OH-terminated anatase TiO2(001) (4.7 terminal OH nm⁻²), surface Ti atom (bonded to 6 O; 1.5 Å below the adsorbate-free surface's top heavy atom) beside the adsorbed product of the step O-H* + Ti(OMe)4 → O-Ti(OMe)3* + MeOH, 0.78 nm⁻² coverage / r2SCAN ΔSCF on r2SCAN+rVV10 geometries (remark: its lab check passed, but had no case like this; the real surface's full reconstruction is left out; the product may have lower forms; less sure for a transition metal in a compound) / initial-state part of the Ti 2p3/2 shift (relative to the substrate's own line) -0.14 eV